Computed values

crystal; space group; system; functional; remark; result
orthorhombic In2Ga3P4As; No. 44; neutral P self-interstitial, 30 atoms/cell; HSE06 hybrid DFT; -; "computed widest band gap in the vicinity of the Fermi level 0.632 eV; computed electronic gap between occupied and empty levels 0.000 eV"
monoclinic Sc2InAl5N8; No. 6; neutral N vacancy defect (site 4 of 8), 32-atom supercell, referenced to the pure elements; HSE06 hybrid DFT; doubtful: it includes the strain energy of another functional's geometry; formation energy 4.97 eV